## gaseous TeHCl, name: chlorohydridotellurium
ωB97X-D3(BJ) results
Te-H distance: 1.652 Å
Te-Cl distance: 2.324 Å
Cl-Te-H angle: 94 degrees

## gaseous TeH
PBE0-D3(BJ) results
remark: spin-orbit coupling is treated only roughly
Te-H distance (centre to ligand): 1.659 Å
intrinsic atomic orbital charge on the central Te: 0.00 e
Bader charge on the central Te: 0.21 e

## gaseous TeHBr⁺, doublet, cation of: bromohydridotellurium
ωB97X-D3(BJ) results
Te-H distance: 1.661 Å
Te-Br distance: 2.376 Å
Br-Te-H angle: 95 degrees

## gaseous TeH(OMe)
PBE0-D3(BJ) results
Te-H distance (centre to ligand): 1.669 Å
Te-O distance (centre to ligand): 1.957 Å
intrinsic atomic orbital charge on the central Te: 0.45 e
Bader charge on the central Te: 0.79 e